{"formula": "Pt2InF8", "sg": "C2/m, No. 12", "case": "biaxially strained by +1% in the (010) plane", "xc": "LDA", "density of states N(E) averaged over approximately EF ± 0.4 eV [states/eV per atom]": 0.256}
{"formula": "NbAl5", "sg": "R-3c, No. 167", "xc": "MS1", "density of states N(E) averaged over approximately EF ± 0.4 eV [states/eV per atom]": 0.272}
{"formula": "TiTa2V3N6", "sg": "P3m1, No. 156", "xc": "OFR2", "density of states N(E) averaged over approximately EF ± 0.4 eV [states/eV per atom]": 0.333}
{"formula": "Sc3AlO", "sg": "Pm-3m, No. 221", "xc": "LDA", "density of states N(E) averaged over approximately EF ± 0.4 eV [states/eV per atom]": 0.659}
{"formula": "Ti4V4C3N", "sg": "I4mm", "xc": "HISS", "density of states N(E) averaged over approximately EF ± 0.4 eV [states/eV per atom]": 0.376}
{"formula": "Sc8Zr2ZnHg", "sg": "I4/mmm, No. 139", "xc": "MS-PBEl", "density of states N(E) averaged over approximately EF ± 0.4 eV [states/eV per atom]": 1.282}
{"formula": "W2MnCo3Ga2", "sg": "I4mm", "xc": "GGA-PBEsol", "density of states N(E) averaged over approximately EF ± 0.4 eV [states/eV per atom]": 0.731, "spin polarization P close to the Fermi level [%]": -16.69, "Hill-averaged shear modulus GH [GPa]": 105.4, "E_VRH [GPa]": 275.1, "highest Gamma-point phonon wavenumber of the calculated cell [cm⁻¹]": 289.3, "largest on-site spin moment [Bohr magnetons]": 1.409}
{"formula": "Ga3AsBi2", "sg": "Cmc21, No. 36", "xc": "HSE", "density of states N(E) averaged over approximately EF ± 0.4 eV [states/eV per atom]": 0.034}
{"formula": "Be5NbO6", "sg": "C2/m, No. 12", "xc": "GGA-PBEsol", "remark": "doubtful: a missing or small moment may come from starting with too little spin, or none", "density of states N(E) averaged over approximately EF ± 0.4 eV [states/eV per atom]": 0.354}
{"formula": "NbZr5C6", "sg": "P-3m1, No. 164", "xc": "HSE", "density of states N(E) averaged over approximately EF ± 0.4 eV [states/eV per atom]": 0.168}
{"formula": "NbAgCo2Ni2", "sg": "Imm2", "xc": "LDA", "density of states N(E) averaged over approximately EF ± 0.4 eV [states/eV per atom]": 1.061, "spin polarization P close to the Fermi level [%]": -6.71, "largest on-site spin moment [Bohr magnetons]": 0.146}
{"formula": "TaPt3", "sg": "Fmmm, No. 69", "xc": "r²SCAN", "density of states N(E) averaged over approximately EF ± 0.4 eV [states/eV per atom]": 0.399, "highest Gamma-point phonon wavenumber of the calculated cell [cm⁻¹]": 182.8}